The band of the Si-O stretch of OH bonded to Si (mixed with the bend of OH bonded to Si; motion of the slab's own bonds; the higher in wavenumber of 2 such; 4 modes per cell) on hydroxylated (101) face of α-cristobalite SiO$_{2}$ with 4.9 OH nm⁻² present as single silanols (lateral cell size 1.6 nm²) was studied in rev-vdW-DF2 (remark: such values missed their lab check in r2SCAN+rVV10), where its intensity-weighted band centre (harmonic) equals 936 1/cm.